First-principles data

r²SCAN+rVV10 predicts that o-HfO$_{2}$ (Pca2_1) anion-codoped with N (3.12% of the anion sites) and H (3.12% of the anion sites) (stress-free conditions, Hf$_{32}$O$_{60}$N$_{2}$H$_{2}$ computational cell, 32 formula units reversing polarization by the lowest-barrier unconstrained path located) has a volume per cation site (at the transition state) of 32.99 Å³ and a calculated band gap (at the transition state) of 4.32 eV. r²SCAN+rVV10 gives polar o-Hf$_{0.5}$Zr$_{0.5}$O$_{2}$ with 12.5% of the cations replaced by La and 3.12% of the O sites left vacant as compensation (film orientation (001), biaxial strain 0%, one Hf$_{14}$Zr$_{14}$La$_{4}$O$_{62}$ SQS, switching path: uniform, via Pbcm, oxygen through the cation planes) (remark: includes an atom's hop to another site) a volume per cation site (at the transition state) of 34.61 Å³ and a calculated band gap (at the transition state) of 3.38 eV.